Calculated properties

Ir(PF3)4* → Ir(PF3)3* + PF3* step on the Si-terminated IrSi(011) surface, indexed with b < a < c by harmonic transition-state theory on r2SCAN+rVV10//rev-vdW-DF2 (remark: the same calculation in rev-vdW-DF2 missed its lab check on barriers) -> log10 of the forward rate constant in s⁻¹ at 200 °C 11.2, log10 of the forward rate constant in s⁻¹ at 300 °C 11.4, log10 of the forward rate constant in s⁻¹ at 400 °C 11.6, log₁₀(k_−1/s⁻¹), reverse step, per site with θ = 1 for each reacting adsorbate, T = 300 °C -7.6
amorphous InZnO_x (In/Zn = 2/1), O atom (bonded to 1 In and 3 Zn; 2.94 Å from the defect) at an O vacancy holding two H (charge +2; as one H on metal and a hydroxyl; the missing O was bonded to 2 In and 2 Zn; nearest metals In at 2.0 Å, Zn at 2.1 Å, In at 2.7 Å, Zn at 3.3 Å and Zn at 3.4 Å) by HSE06 on r2SCAN geometries (remark: such values missed their lab check; a learned potential made the glass) -> ¹⁷O QCC (C_Q) -0.68 MHz
two-atom system of uncharged B and Mn in free space, lowest electronic state found, spin-unrestricted by scalar-relativistic MP2 (remark: unlike r2SCAN's) -> net unpaired electron count at an internuclear distance of 0.6 Å 0.00, net unpaired electron count at an internuclear distance of 0.7 Å 0.00, net unpaired electron count at an internuclear distance of 1.2 Å 0.00, net unpaired electron count at an internuclear distance of 1.3 Å 0.00, net unpaired electron count at an internuclear distance of 1.4 Å 0.00
one W atom on suspended single-layer 1H-MoTe2 containing one Mo vacancy by RPBE on r2SCAN+rVV10 geometries (remark: not checked against measurements; a trap on the path costs more to leave; leaving the opening costs more) -> cross-layer diffusion barrier starting at the landing site 0.22 eV
gas-phase reaction ZrF4(thf) → ZrF4 + THF, thf: tetrahydrofuran by a collision-limit estimate on ωB97M-V//PBE0-D3(BJ) (remark: not checked against measurements) -> log10 of the upper-bound first-order rate constant (s⁻¹) in the high-pressure limit at 200 °C 6.9, log10 of the upper-bound first-order rate constant (s⁻¹) in the high-pressure limit at 300 °C 8.7, log10 of the upper-bound first-order rate constant (s⁻¹) in the high-pressure limit at 400 °C 10.0
pristine Ru(0001), C atom (in C6H5S; bonded to H and 2 C, and to Ru of the surface; C-C 1.43 to 1.44 Å, C-surface Ru 2.55 Å; one of 2 alike) of reacted PhSH (split into C6H5S (on Ru) and H (on Ru)), coverage 0.99 per nm² by RPBE ΔSCF on r2SCAN+rVV10 geometries (remark: its lab check passed, but had no case like this; other products may be lower) -> C 1s core-level binding energy relative to EF (calibrated against one experimental peak) 284.48 eV
tetragonal P4mm PbTiO3(001) ferroelectric capacitor with Pt(001) electrodes under short-circuit boundary conditions, 17 cation planes thick, ending in TiO2, fcc Pt strained to fit the film, abrupt single-domain model, with Nb in place of all the outermost cations at its top interface, polarized toward the top interface by PBEsol with a finer k-mesh on r2SCAN+rVV10 geometries (remark: the same calculation in HSE06 missed its lab check) -> electron barrier Φe at the interface with negative bound polarization charge 0.75 eV, φBn at the interface where P points from the film into the electrode 0.56 eV, hole barrier Φh at the interface with negative bound polarization charge 0.95 eV, p-type Schottky barrier with polarisation pointing towards the interface 1.14 eV
clean (001) face of TiSi2 in the C54 structure, C atom (bonded to 3 H and C; 2.7 Å above the adsorbate-free surface's top heavy atom) of intact adsorbed AlEt3, coverage 0.64 per nm² by r2SCAN on r2SCAN+rVV10 geometries (remark: the thin slab distorts; the surface is metastable, as it has a lower form) -> atoms-in-molecules (AIM) charge on C in the ground state -0.05 e, Bader atomic charge q(C) in the core-hole final state, hole charge counted -1.10 e, screening electrons gained by the adsorbate with the core hole (Bader count, which overstates charge transfer) 0.38
amorphous HfO2 with 6.7 OH per nm², reaction Hf(NMe2)4 → HfC8H24N4(H)* (in which the surface's O-H bond parts, with what it took from the surface in brackets; Hf(NMe2)4 = tetrakis(dimethylamido)hafnium) at a full inhibitor layer of aniline (bound by aniline + OH* → C6H6N* + H2O; 4.2 per nm²), less one molecule per cell,, 1.19 nm² cell, gas at 10 Pa by transition-state theory on rev-vdW-DF2//r2SCAN+rVV10 (remark: not checked against measurements; from a constrained structure, not a true saddle; one patch of a glass that a learned potential made; with estimated vibrations) -> Ea(from adsorbed state, 250 °C) in the Arrhenius rate law 0.12 eV, log10 of the rate constant from the adsorbed state in s⁻¹ at 250 °C 8.8, lg(k_rev/s⁻¹), T = 250 °C 12.3, log10(r_fwd / s⁻¹) per site at 250 °C, reverse reaction neglected -0.2
gas-phase reaction ZnEt2 → ZnHEt + C2H4 by PBE0-D3(BJ) (remark: not checked against measurements) -> reaction enthalpy at 298 K 115.1 kJ mol⁻¹, ΔrS(298 K, 1 bar) 139 J/(mol K)
gas-phase dissociative ionization e⁻ + SbH2(NHMe) → SbH2⁺ + NHMe + 2 e⁻ by PBE0-D3(BJ)//ωB97X-D3(BJ) (remark: not checked against measurements) -> thermodynamic energy threshold E_thr at 0 K 10.94 eV
pristine TiN(100), MoCl5 adsorbed on a full inhibitor layer of 1,3-dimethylimidazol-2-ylidene (bound by IMe → C5H7N2* + ½ H2; 3.4 per nm²), 1.78 nm² cell by rev-vdW-DF2//r2SCAN+rVV10 (remark: not checked against measurements) -> adsorption energy for molecular (undissociated) adsorption, negative if favorable -3.77 eV